Calculated properties

Formula; Symmetry; Method; Formation energy [eV atom⁻¹]
scandium disilicide (ScSi2); Cmcm; r2SCAN meta-GGA; -0.51